Simulation summary

GGA-PBEsol gives an I substitutional on Cl in potassium manganese chloride K$_{4}$MnCl$_{6}$ in Im$\bar{3}$m, #229 (site fraction 1/18) a substitution energy of 0.8 eV.